Simulation summary

Task: estimate the r²SCAN result for Sb substituting for Si at the coincidence interface of tetragonal MoSi2(110) with N-terminated wurtzite AlN(000-1) (most stable site, one solute atom per 0.71 nm², matched at 4:9 surface cells, rotated by 0.1°, AlN strained by -2.8% and -3.1%) (remark: an idealized interface, with no sites tried inside the AlN).
Answer: smallest Sb-N spacing around the Sb solute 2.11 Å, smallest Sb-Mo spacing around the Sb solute 2.72 Å, smallest Sb-Si spacing around the Sb solute 2.79 Å, net Bader charge of the Sb solute 0.20 e and Voronoi polyhedral volume of the Sb solute atom 18.1 Å^3